Ca4RuZn [C2/c] | r2SCAN | ρλ product along the least favorable axis 29.0 ×10⁻¹⁶ Ω m²
orthorhombic Ga$_2$Ag$_{10}$Sr [Fmmm] | r2SCAN | 4d orbital population per Ag atom (occupied states) 9.9 | normalized first moment of the occupied Ag 4d projected density of states about E$_F$ -4.97 eV | 4s orbital population per Ga atom (occupied states) 1.3 | normalized first moment of the occupied Ga 4s projected density of states about E$_F$ -6.72 eV | 4p orbital population per Ga atom (occupied states) 2.7 | normalized first moment of the occupied Ga 4p projected density of states about E$_F$ -3.48 eV
tetragonal In$_2$AgCa$_6$ [P4$_2$/mnm] | r2SCAN | orbital-resolved DOS at E$_F$ for Ca 3d (eV⁻¹ per Ca atom) 0.27 | orbital-resolved DOS at E$_F$ for Ag 4d (eV⁻¹ per Ag atom) 0.012 | orbital-resolved DOS at E$_F$ for In 5s (eV⁻¹ per In atom) 0.015 | orbital-resolved DOS at E$_F$ for In 5p (eV⁻¹ per In atom) 0.25
LaScPd2 [R-3m] | r2SCAN | distance between the nearest scandium and palladium atoms 2.75 Å | distance between the nearest lanthanum and palladium atoms 3.18 Å